Calculated properties

Q: What does transition-state theory on ωB97M-V//r²SCAN+rVV10 give for the reaction O-H* + HfCp(OMe)3 → O-Hf(C5H5)(OMe)2* + MeOH (HfCp(OMe)3 = (cyclopentadienyl)trimethoxohafnium) at a full inhibitor layer of aniline (bound by aniline + OH* → C6H6N* + H2O; 4.2 per nm²), less one molecule per cell, on amorphous HfO2 with 6.7×10¹⁴ OH/cm² (in-plane cell area 1.19 nm², pressure of the gas 10 Pa) (remark: not checked against measurements; one patch of a glass that a learned potential made; with estimated vibrations)?
A: The Ea,des of the gaseous product at 250 °C (Arrhenius) is 0.67 eV and the log10 of the desorption rate constant of the gaseous product in s⁻¹ at 250 °C is 10.5.

Q: What does transition-state theory on optB88-vdW//r²SCAN+rVV10 give for the reaction [C4H9S]* + AlH3(NMe3) → H* + [C4H9S]AlH2(NMe3)* (AlH3(NMe3) = trihydrido(trimethylamine)aluminium) at a full inhibitor layer of butanethiol (bound by BuSH → C4H9S* + ½ H2; 5.7 per nm²), less one molecule per cell, on bare Ru(0001) (1.57 nm² cell, gas at 10 Pa) (remark: not checked against measurements; a higher saddle may lie on the way; an upper limit; with estimated vibrations)?
A: The log10 of the reactive sticking coefficient at 250 °C is 0.0.

Q: What does transition-state theory on rev-vdW-DF2//r²SCAN+rVV10 give for the reaction Ru(tmm)(CO)3 → Ru(tmm)(CO)2* + CO* (Ru(tmm)(CO)3 = tricarbonyl(trimethylenemethane)ruthenium) at a full inhibitor layer of diethyl disulfide (bound by Et2S2 → 2 C2H5S*; 2.8 per nm²), less one molecule per cell, on clean TiN(100) surface (in-plane cell area 1.78 nm², pressure of the gas 10 Pa) (remark: not checked against measurements; a higher saddle may lie on the way; no saddle was found; other bonds change too; the product can fall back, so it assumes a further step that takes 1 s; the products lie above the transition state; with estimated vibrations)?
A: The log10 of the net turnover frequency in s⁻¹ at 150 °C, neglecting competing reactions is -25.4, the log10 of the net turnover frequency in s⁻¹ at 250 °C, neglecting competing reactions is -23.1 and the log10 of the net turnover frequency in s⁻¹ at 350 °C, neglecting competing reactions is -21.6.

Task: estimate the r²SCAN+rVV10 result for the reaction [C6H6N]* + HfCl4 → Cl* + [C6H6N]HfCl3 at a full inhibitor layer of aniline (bound by aniline → C6H6N* + H*; 2.7 per nm²) on unpassivated a-Al2O3 slab without adsorbates (1.11 nm² surface unit cell) (remark: not checked against measurements; one patch of a glass that a learned potential made).
Answer: energy of the separated products relative to the separated reactants 0.31 eV

Task: estimate the transition-state theory on HSE06-D3(BJ)//r²SCAN+rVV10 result for HfCl4 adsorbed on H-terminated Si(110) (one H per top-layer Si atom) (1.25 nm² surface unit cell) (remark: not checked against measurements).
Answer: log10(k_des/s⁻¹) for molecular desorption at 150 °C 11.1, log10(k_des/s⁻¹) for molecular desorption at 250 °C 12.1, log10(k_des/s⁻¹) for molecular desorption at 350 °C 12.7 and log10(k_des/s⁻¹) for molecular desorption at 450 °C 13.1

Task: estimate the r²SCAN+rVV10 result for the reaction Ta(NtBu)(NMe2)3 → Ta(NtBu)(NMe2)2* + NMe2* (Ta(NtBu)(NMe2)3 = (tert-butylimido)tris(dimethylamido)tantalum) at a full inhibitor layer of butanethiol (bound by BuSH → C4H9S* + ½ H2; 5.9 per nm²), less one molecule per cell, on bare Mo(110) (1.54 nm² cell) (remark: not checked against measurements; from a constrained structure, not a true saddle; the inhibitors move aside, over an unknown barrier).
Answer: transition-state level, with the zero of energy at the separated reactants 5.46 eV and shift of the transition-state energy by the inhibitor, inhibited less uninhibited surface, each at its best site 9.34 eV

Q: What does transition-state theory on optB88-vdW//r²SCAN+rVV10 give for MoCl5 adsorbed on a full inhibitor layer of 1-octanethiol (bound by OctSH → C8H17S* + ½ H2; 6.1 per nm²), less one molecule per cell, on bare W(110) (1.48 nm² cell) (remark: not checked against measurements; it binds more strongly between the inhibitors; the adsorbed precursor is ionized, so this holds only at about one per cell; with estimated vibrations)?
A: The Arrhenius parameter Ea of molecular desorption at 400 °C is 1.05 eV, the log10(k_des/s⁻¹) for molecular desorption at 250 °C is 6.7, the log10(k_des/s⁻¹) for molecular desorption at 400 °C is 9.0 and the log10(k_des/s⁻¹) for molecular desorption at 550 °C is 10.4.

Q: What does transition-state theory on HSE06-D3(BJ)//r²SCAN+rVV10 give for the reaction [C6H6N]* + MoCl5 → Cl* + [C6H6N]MoCl4 at a full inhibitor layer of aniline (bound by aniline + OH* → C6H6N* + H2O; 3.3 per nm²) on hydroxyl-covered hexagonal La2O3(0001) (OH coverage 10.0 nm⁻²) (in-plane cell area 1.20 nm², pressure of the gas 10 Pa) (remark: not checked against measurements; its electronic state is in doubt; other bonds change too; the slab has a lower form; the surface has many forms, and lower ones may exist; with estimated vibrations)?
A: The Ea,des of the gaseous product at 400 °C (Arrhenius) is 1.12 eV and the log10 of the desorption rate constant of the gaseous product in s⁻¹ at 400 °C is 11.4.

Q: What does r²SCAN+rVV10 give for the reaction Ru(EtCp)(dmpd) → C14H19Ru* + H* (by C-H scission; Ru(EtCp)(dmpd) = (2,4-dimethylpentadienyl)(ethylcyclopentadienyl)ruthenium) at a full inhibitor layer of 3-hexyne (bound by hexyne → C6H9* + ½ H2; 2.7 per nm²), less one molecule per cell, on bare Cu(111) surface (1.48 nm² surface unit cell) (remark: not checked against measurements; the inhibitors move aside, over an unknown barrier)?
A: The reaction energy before product desorption, relative to the separated reactants is -0.17 eV.

Task: estimate the transition-state theory on rev-vdW-DF2//r²SCAN+rVV10 result for the reaction AlHMe2 → AlC2H6* + H* (AlHMe2 = hydridodimethylaluminium) at a full inhibitor layer of (dimethylamino)trimethylsilane (bound by SiMe3(NMe2) + H* → SiC3H9* + C2H7N; 2.8 per nm²) on amorphous SiO2 with 4.1×10¹⁴ OH/cm² (in-plane cell area 1.45 nm², pressure of the gas 10 Pa) (remark: not checked against measurements; one patch of a glass that a learned potential made; the slab has a lower form; with estimated vibrations).
Answer: log10 of the net turnover frequency in s⁻¹ at 150 °C, neglecting competing reactions -5.8, log10 of the net turnover frequency in s⁻¹ at 250 °C, neglecting competing reactions -5.2 and log10 of the net turnover frequency in s⁻¹ at 350 °C, neglecting competing reactions -4.7

Task: estimate the rev-vdW-DF2//r²SCAN+rVV10 result for the reaction Ru(tmm)(CO)3 → Ru(tmm)(CO)2* + CO (Ru(tmm)(CO)3 = tricarbonyl(trimethylenemethane)ruthenium) at a full inhibitor layer of (dimethylamino)trimethylsilane (bound by SiMe3(NMe2) + H* → SiC3H9* + C2H7N; 2.8 per nm²), less one molecule per cell, on hydroxylated wurtzite ZnO(0001), with 5.6 bridging OH per nm² (1.44 nm² cell) (remark: not checked against measurements; from a constrained structure, not a true saddle; the polar slab has an unscreened field).
Answer: transition-state level, with the zero of energy at the separated reactants 1.15 eV, activation energy Ea referenced to the adsorbed state 1.81 eV and shift of the transition-state energy by the inhibitor, inhibited less uninhibited surface, each at its best site 0.35 eV

Task: estimate the transition-state theory on rev-vdW-DF2//r²SCAN+rVV10 result for the reaction O-[C4H12NSi]* + MoO2Cl2 → O-MoOCl2(O[C4H12NSi])* at a full inhibitor layer of bis(dimethylamino)dimethylsilane (bound by SiMe2(NMe2)2 + H* → SiC4H12N* + C2H7N; 2.0 per nm²) on amorphous MoO3 with 4.1 OH per nm² (a model of molybdenum's native oxide) (1.46 nm² cell, gas at 10 Pa) (remark: not checked against measurements; one patch of a glass that a learned potential made; with estimated vibrations).
Answer: log10(k/s⁻¹) from the adsorbed state at 400 °C 0.9